DFT results

In2O3 with an amorphous structure, one H2 molecule, at one cell's bottleneck, in a ring of 4 In and 4 O atoms, centred 1.42 Å from the nearest atom of the undisturbed glass, closest contact H to O 1.79 Å; r2SCAN on r2SCAN+rVV10 geometries (remark: not checked against measurements; a learned potential made the glass; for the intact gas, which may also react with the glass); activation energy for permeation, from the gas phase to the top of the easiest path through the glass 2.04 eV; diffusion activation energy E_D (maximum along the most favourable pathway through the glass, measured from the most stable site) 1.93 eV